Simulation summary

| Compound | Symmetry | System | Method | Remark | Nb 3d XPS chemical shift vs. Nb on the Mo site (q = -1) [eV] |
|---|---|---|---|---|---|
| 2H-molybdenum disulfide | #194 | Nb_{Mo}–O_{S}, 2H polytype, at the measured lattice, charge -1, atom: Nb with 1 O at 2.08 Å and 5 S at 2.44 to 2.45 Å, part of the defect | PBEsol ΔSCF on r2SCAN geometries | such values missed their lab check, which had only other elements | 0.22 |